Computed values

Compound  Space group  System  Method  Remark  Surface energy [J/m2]
(100) ZrIn2Al surface  I4/mmm, #139  6.2 Å thick film  HSE06  doubtful: it includes the strain energy of another functional's geometry  1.40
(11-20) magnesium hexafluorostannate surface  R-3, #148  5.3 Å thick film  r2SCAN+SOC  doubtful: it includes the strain energy of another functional's geometry  0.60
(110) MgPd5Al4 surface  P4/mmm, #123  8.6 Å thick film  PBEsol  -  1.39
LaZnPS  R-3m  (11-20) surface, 6.5 Å film  HSE06  -  0.55
(11-20) CaMg5P4 surface  P-3m1, #164  8.4 Å thick film  r2SCAN+D4  doubtful: it includes the strain energy of another functional's geometry  1.07
(010) V4NiGa surface  Cmmm, #65  12.4 Å thick film  PET-OMAD-S (machine-learned potential)  -  3.26
(110) ScHfIrPd surface  F-43m, #216  6.9 Å thick film  PET-OMat-S (machine-learned potential)  -  1.34
WSi2C3  Imm2  (010) surface, 14.3 Å film  BLYP  doubtful: it includes the strain energy of another functional's geometry  1.40
(11-20) ordered MgS0.5Te0.5 surface  R3m, #160  8.5 Å thick film  r2SCAN+D4+SOC  doubtful: it includes the strain energy of another functional's geometry  0.45
UTcC2  Pnma  (001) surface, 11.0 Å film  HSEsol  doubtful: it includes the strain energy of another functional's geometry  3.10
(11-20) TaWN surface  P3m1, #156  6.1 Å thick film  PET-OMAD-S (machine-learned potential)  -  2.52
(110) Hf2AgCu surface  P4mm, #99  11.7 Å thick film  GAM  doubtful: it includes the strain energy of another functional's geometry  1.94
(11-20) La2GaTe surface  R-3m, #166  4.3 Å thick film  HSE06  doubtful: it includes the strain energy of another functional's geometry  0.84
RuAl2  I4/mmm  (001) surface, 4.2 Å film  revTPSS  -  1.94
Fr2ScInCl6  Fm-3m  (110) surface, 15.4 Å film  r2SCAN  -  0.13
(110) B2NP surface  Pmc21, #26  12.5 Å thick film  HSE06  -  0.45